Simulation summary

Formula, Case, Method, Remark, Work function [eV]
Ga2InTe3, "neutral Ga-on-Te antisite (Ga_Te) (site 6 of 6) in a sheet, 36-atom cell", LDA, doubtful, 4.88